Simulation summary

## Hf2TaMn3 in R-3m
LDA results
electronic density of states near the Fermi level (within about 0.2 eV): 1.010 states/eV per atom
spin polarization near EF: 31.35 %
maximum site-projected spin moment: 0.806 μ_B